Computed values

Formula & Space group & Functional & Result \\
\hline
ScRh2Si3 & I4/mmm & DFT-r2SCAN & Bader volume averaged over Sc sites 11.3 Å^3; Bader volume averaged over Rh sites 20.8 Å^3; Bader volume averaged over Si sites 14.2 Å^3 \\
C10H12AgF4N2NbO3 & Cmme & r²SCAN+rVV10 & Bader volume averaged over Ag sites 22.4 Å^3; Bader volume averaged over Nb sites 8.8 Å^3; Bader volume averaged over C sites 10.5 Å^3; Bader volume averaged over O sites 19.5 Å^3; Bader volume averaged over N sites 13.6 Å^3; Bader volume averaged over H sites 5.0 Å^3 \\
KBaLaF6 & P-6 & DFT-r2SCAN & Bader volume averaged over K sites 19.0 Å^3; Bader volume averaged over Ba sites 22.3 Å^3; Bader volume averaged over La sites 17.4 Å^3; Bader volume averaged over F sites 14.7 Å^3 \\
CaLaGa4 & Immm & DFT-r2SCAN & Bader volume averaged over Ca sites 15.5 Å^3; Bader volume averaged over La sites 24.0 Å^3; Bader volume averaged over Ga sites 25.4 Å^3 \\